First-principles data

Q: What does r2SCAN+rVV10 give for triclinic CoTa₂S₆ (No. 2)?
A: The maximum atomic magnetic moment μ_max is 1.90 μB, the Js is 0.00 T and the lowest energy among non-FM spin configurations, referenced to FM is -182 meV per magnetic atom.

Task: estimate the r2SCAN+U result for orthorhombic Sc₂GaTiO₆ (No. 33) (remark: the magnetic order is undecided).
Answer: maximum atomic magnetic moment μ_max 0.66 μB, Js 0.10 T and lowest energy among non-FM spin configurations, referenced to FM 0.0 meV per magnetic atom